Q: What does r²SCAN+U give for VOF<sub>2</sub> [Cc, no. 9]?
A: The magnetic moment per atom is 0.0 μB/atom.

Task: estimate the r²SCAN+U+rVV10 result for Cu<sub>3</sub>(SeO<sub>3</sub>)<sub>2</sub>Br<sub>2</sub> [C2/m, no. 12].
Answer: magnetic moment per atom 0.0 μB/atom

Q: What does r2SCAN meta-GGA give for La<sub>8</sub>CoRhPd<sub>2</sub> [P2/m, no. 10]?
A: The magnetic moment per atom is 0.0 μB/atom.

Q: What does r2SCAN meta-GGA give for V<sub>3</sub>CrAl [C2/m, no. 12]?
A: The magnetic moment per atom is 0.0 μB/atom.

Task: estimate the r²SCAN+U result for Fe6OF11 [Cm].
Answer: magnetic moment per atom 0.0 μB/atom

Task: estimate the r2SCAN meta-GGA result for ZrCo<sub>4</sub>Ga<sub>3</sub> [R-3m, no. 166].
Answer: magnetic moment per atom 0.0 μB/atom

Task: estimate the r²SCAN+U+rVV10 result for Fe2MnTlBr8 [Cm, #8].
Answer: magnetic moment per atom 0.3 μB/atom

Task: estimate the r2SCAN meta-GGA result for GaTi<sub>2</sub>S<sub>4</sub> [Fd-3m, no. 227].
Answer: magnetic moment per atom 0.0 μB/atom

Q: What does r2SCAN meta-GGA give for Eu2GeMoO8 [I-4]?
A: The magnetic moment per atom is 1.0 μB/atom.

Task: estimate the r2SCAN meta-GGA result for MnNi<sub>2</sub>Pd<sub>8</sub> [C2/m, no. 12].
Answer: magnetic moment per atom 0.8 μB/atom

Task: estimate the r2SCAN meta-GGA result for RhPd<sub>2</sub>Pt<sub>8</sub> [C2/m, no. 12].
Answer: magnetic moment per atom 0.4 μB/atom

Q: What does r²SCAN+U+rVV10 give for TlCo<sub>2</sub>CrCl<sub>8</sub> [R-3, no. 148]?
A: The magnetic moment per atom is 0.2 μB/atom.

Q: What does r2SCAN meta-GGA give for YbCo<sub>2</sub> [Fd-3m, no. 227]?
A: The magnetic moment per atom is 1.0 μB/atom.

Q: What does r2SCAN meta-GGA give for Sc<sub>5</sub>Ti [Cmmm, no. 65]?
A: The magnetic moment per atom is 0.3 μB/atom.

Task: estimate the r2SCAN meta-GGA result for Ba<sub>2</sub>Co<sub>2</sub>As<sub>2</sub>N [P-1, no. 2].
Answer: magnetic moment per atom 0.0 μB/atom

Task: estimate the r²SCAN+U+rVV10 result for BaMoCl<sub>6</sub> [R-3, no. 148].
Answer: magnetic moment per atom 0.2 μB/atom